Computed values

AMSET without the carriers' screening of phonons (r2SCAN's bands fitted to HSE06's, with spin-orbit coupling) run on tetragonal As2 Cu1 Ga3 Se2 in P-4m2 finished: AMSET-calculated electron mobility μ_e at 600 K = 827 cm²/(V s), AMSET thermopower at n = 10¹⁹ cm⁻³ and T = 600 K = -129 μV/K, AMSET-calculated n-type mobility at 600 K along the axis with the second-highest mobility = 836 cm²/(V s), Fröhlich scattering rate for electrons in the pristine material at 600 K = 18.3 per ps, polar optical phonon (POP) fraction of intrinsic electron scattering at 600 K = 93 %, n-type electrical conductivity from AMSET at a carrier density of 10¹⁹ cm⁻³ and T = 600 K = 680 S/cm